Computed values

r2SCAN meta-GGA gives the reconfigured defect derived from C substituting for Pt in PtSi (Pnma) (remark: not checked against measurements; a lower pair with a displaced host atom isn't counted; the crystal distorts easily, so it may depend on the cell; a host atom left its site as it relaxed) a defect formation energy relative to the lowest-energy C site at the Pt-rich limit where a native defect becomes spontaneous of 0.00 eV, a defect formation energy relative to the lowest-energy C site at the Si-rich limit where a native defect becomes spontaneous of 0.00 eV and a defect formation energy relative to the lowest-energy C site, with chemical potentials halfway between their extremes of 0.00 eV.
RPBE gives the rearranged defect that replaces one Au with C in AuAl (P2_1/m) (cell_angle_beta 92) (remark: not checked against measurements; a lower pair with a displaced host atom isn't counted) a defect formation energy relative to the lowest-energy C site at the Au-rich limit where a native defect becomes spontaneous of 0.03 eV, a defect formation energy relative to the lowest-energy C site at the Al-rich limit where a native defect becomes spontaneous of 0.03 eV and a defect formation energy relative to the lowest-energy C site, with chemical potentials halfway between their extremes of 0.03 eV.
RPBE gives interstitial C next to a vacancy of Ru in Ru2Si (Pnma) (vacancy on the 4c Ru site whose nearest neighbor is Si at 2.44 Å, in a hole beside the vacant site) (remark: not checked against measurements; only metastable, as the same atoms are lower as a pair) a defect formation energy relative to the lowest-energy C site at the Ru-rich limit where a native defect becomes spontaneous of 1.29 eV, a defect formation energy relative to the lowest-energy C site at the Si-rich limit where a native defect becomes spontaneous of 0.64 eV and a defect formation energy relative to the lowest-energy C site, with chemical potentials halfway between their extremes of 0.97 eV.
r2SCAN meta-GGA gives an interstitial carbon atom neighboring an aluminum vacancy defect in Al5W (P6_322) (Al(6g) vacancy) (remark: not checked against measurements) a defect formation energy relative to the lowest-energy C site at the Al-rich limit where a native defect becomes spontaneous of 1.11 eV, a defect formation energy relative to the lowest-energy C site at the W-rich limit where a native defect becomes spontaneous of 0.58 eV and a defect formation energy relative to the lowest-energy C site, with chemical potentials halfway between their extremes of 0.85 eV.